Calculated properties

1. ligand-exchange pathway from Zn(C$_2$H$_5$)$_2$ + AlH$_3$ to ZnH(C$_2$H$_5$) + AlH$_2$(C$_2$H$_5$) in the gas phase: ωB97X-D3(BJ) reaction entropy at 298 K and 1 bar 18.9 J/(mol K), zero-point contribution to the reaction enthalpy 1.5 kJ/mol
2. bare RuAl (110) substrate, N atom (in C6H15NSi; bonded to 2 C and Si) of reacted SiH3(NiPr2) (split into C6H15NSi (on Al and Ru) and 2 × H (on Ru)), surface coverage 1.00 nm⁻²: RPBE ΔSCF on r²SCAN+rVV10 geometries (remark: not checked against measurements; other products may be lower) core-level N 1s binding-energy shift (relative to N bonded to 2 C and Si in gaseous SiH3(NiPr2), after adding the adsorbate-free surface's work function) -0.74 eV
3. clean (110) surface of molybdenum, surface Mo atom (bonded to 10 Mo, and to Ru of the adsorbate; 0.1 Å above the adsorbate-free surface's top heavy atom; one of 4 alike) beside the adsorbed product of the step RuCp2 → Ru(C5H5)* + C5H5*, surface coverage 0.89 nm⁻²: PBEsol ΔSCF on r²SCAN+rVV10 geometries (remark: its lab check passed, but had no case like this; the product may have lower forms) core-level Mo 3d5/2 binding energy (from the Fermi level, calibrated to one measured line) 227.79 eV, core-level Mo 3d5/2 binding-energy shift (relative to the substrate's own line) -0.11 eV
4. β-gallium sesquioxide (C2/m, #12), nitrogen–nitrogen complex ($\mathrm{N_{O}}$–$\mathrm{N_{O}}$), charge -1, spin 1/2, on the O site with 3 Ga at a mean 1.87 Å and the O site with 3 Ga at a mean 1.87 Å, about C2h symmetry, nucleus: O with 4 Ga at 1.88 to 2.15 Å, 2.88 Å from the atom with the most spin, mean of 4 alike: DD-PBE0 on HSE06 geometries (remark: this charge is never the stable one) isotropic ¹⁷O hyperfine coupling a 4.68 MHz, axial ¹⁷O hyperfine coupling b (A∥ = a + 2b) -0.19 MHz, net spin on the atom (in its Voronoi cell) -0.004 electrons
5. gaseous AlH(NEt2), name: (diethylamido)hydridoaluminium: ωB97M-V without VV10//ωB97X-D3(BJ) (remark: not checked against measurements) mean static electronic polarizability 14.7 Å³
6. regular Si-O bond near the interface of SiO2 on Si(001), 0.7 Å into the amorphous SiO2 from interface 1, total charge 0, reaction: among the atoms of Si-O + H2, a step that breaks H-H and forms Si-H and O-H: r2SCAN (remark: one path at one site in one model; a more direct path may be much lower; only H's modes are counted; not checked against measurements) zero-point correction to the forward barrier (with hydrogen) 0.039 eV, zero-point correction to the forward barrier (with deuterium) 0.027 eV, zero-point correction to the reverse barrier (with hydrogen) -0.142 eV, zero-point correction to the reverse barrier (with deuterium) -0.100 eV, zero-point correction to the reaction energy (with hydrogen) 0.180 eV, zero-point correction to the reaction energy (with deuterium) 0.128 eV
7. amorphous HfO2 with 6.7 F per nm², reaction SiMe3(NMe2) → SiMe3* + NMe2* (SiMe3(NMe2) = (dimethylamino)trimethylsilane), 1.19 nm² cell, gas at 10 Pa: transition-state theory on r²SCAN+rVV10 (remark: this method missed its lab check on sticking probabilities; a lower path may exist; one patch of a glass that a learned potential made; the product can fall back, so it assumes a further step that takes 1 s; the slab has a lower form; with estimated vibrations) log10 of the net rate per site in s⁻¹, ignoring competing reactions (150 °C) -4.8, log10 of the net rate per site in s⁻¹, ignoring competing reactions (250 °C) -4.6, log10 of the net rate per site in s⁻¹, ignoring competing reactions (350 °C) -6.4, log10 of the net rate per site in s⁻¹, ignoring competing reactions (450 °C) -7.7
8. amorphous InGaZnO$_4$ cooled from the melt at 270 K/ps, In atom (bonded to 5 O at 2.05 to 2.39 Å), defect-free quenched configuration #2: HSE06 on r²SCAN geometries (remark: such values missed their lab check, which had only other elements; a learned potential made the glass) quadrupole coupling C_Q of ¹¹⁵In -270 MHz